Computed values

1. Pb2CdSnTe4 [R3m, no. 160], neutral antisite Cd on the Te sublattice (next to 3 Cd and 3 Pb), 32-atom supercell, referenced to the pure elements: DFT (PBEsol) defect formation energy 1.69 eV
2. Ir3RhAl6 [P3m1, no. 156], neutral Ir monovacancy (site 2 of 3), 30-atom supercell, referenced to the pure elements: r2SCAN meta-GGA defect formation energy 1.79 eV
3. Tl3SCl [C2/m, no. 12], neutral Tl interstitial, 30-atom supercell, referenced to the pure elements: SevenNet-l3i5 (machine-learned potential) (remark: doubtful: it includes the strain energy of another functional's geometry) defect formation energy 0.98 eV
4. YSc2Rh3 [P4/mmm, no. 123], neutral Rh monovacancy (13-fold site), 24-atom supercell, referenced to the pure elements: AM05 (remark: doubtful: it includes the strain energy of another functional's geometry) defect formation energy 2.07 eV
5. Zr2Pd2Ag2InAl [P-4m2], neutral Al-on-In antisite, 32-atom cell, from the pure elements: r2SCAN meta-GGA defect formation energy -0.12 eV
6. CoGeTe [Pbca, no. 61], neutral Te monovacancy, 24-atom supercell, referenced to the pure elements: MACE-MPA-0 (machine-learned potential) defect formation energy 2.18 eV
7. Ca3As2P [P-62m, no. 189], neutral antisite As on the P sublattice, 36-atom supercell, referenced to the pure elements: PET-OMat-S (machine-learned potential) defect formation energy 0.11 eV
8. Hg3Zn3S4Se2 [Pmm2, no. 25], neutral antisite S on the Se sublattice (next to 4 Hg), 24-atom supercell, referenced to the pure elements: DFT-LDA (remark: doubtful: it includes the strain energy of another functional's geometry) defect formation energy -0.11 eV
9. zirconium(IV) sulfide [C2/m, no. 12], neutral Zr monovacancy (site 1 of 2), supercell of 36 atoms, under sulfur-rich conditions: r2SCAN-L (remark: doubtful: it includes the strain energy of another functional's geometry) defect formation energy 3.07 eV
10. GaAlSSe2 [Cc, no. 9], neutral Al monovacancy, 30-atom supercell, referenced to the pure elements: HSE06 hybrid DFT defect formation energy 4.97 eV
11. WMo3S4Se4 [P-6m2, no. 187], neutral Se monovacancy (next to 3 Mo), 36-atom supercell, referenced to the pure elements: DFT-LDA (remark: doubtful: it includes the strain energy of another functional's geometry) defect formation energy 2.85 eV
12. Ti2CuAl3 [P3m1, no. 156], neutral Al monovacancy (site 2 of 3), 24-atom supercell, referenced to the pure elements: DFT-LDA (remark: doubtful: it includes the strain energy of another functional's geometry) defect formation energy 1.43 eV